r2SCAN+rVV10 predicts that barium indium bismuth phosphide (Ba2In2Bi2P) in No. 12 has a lightness (L*) of 75, an a* value of 4, a CIELAB yellow-blue coordinate b* of -1 and a chroma (C*ab) of 4.
DFT-HSE06 predicts that potassium rhenium fluoride (K3ReF8) in No. 186 has a calculated lowest direct bandgap of 3.72 eV.
DFT-r2SCAN gives strontium yttrium sulfide (SrYS2) in No. 166 a main component Vzz of the EFG tensor at Sr of -1.81 ×10²¹ V/m², a strontium electric field gradient (EFG) asymmetry parameter of 0.00, a magnitude of CQ(Sr) of 13.4 MHz, a highest pure quadrupole resonance frequency of strontium of 2.23 MHz, a main component Vzz of the EFG tensor at Y of 0.53 ×10²¹ V/m² and an yttrium electric field gradient (EFG) asymmetry parameter of 0.00.
r2SCAN+rVV10 gives InTe in C2/m a hole DOS mass mdh of 1.1 m₀, an effective density of states in the valence band at 300 K of 2.7e+19 cm^-3 and an energy separation between the two highest valence bands of 0.05 eV.
r2SCAN+U predicts that CoFeO5P in No. 62 has a mean atomic spin moment of cobalt including its induced spin density of 3 μ_B and a mean atomic spin moment of iron including its induced spin density of 5 μ_B.
DFT-r2SCAN predicts that platinum indium antimonide (PtInSb) in No. 216 has a volume per atom of 22.6 Å3/atom.
DFT-r2SCAN predicts that the La-Ru-Au compound La8RuAu2 in No. 12 has a shortest La–Ru distance of 2.70 Å, a shortest La–Au distance of 3.12 Å and a La–La nearest-neighbor distance of 3.41 Å.
DFT-r2SCAN predicts that Ti6Nb5Pt in Immm has an interband contribution to ε2 at 0.5 eV of 136, an interband contribution to ε2 at 0.75 eV of 69, an interband contribution to ε2 at 1 eV of 40, an interband contribution to ε2 at 1.25 eV of 30, an interband contribution to ε2 at 1.5 eV of 28 and an interband contribution to ε2 at 2 eV of 22.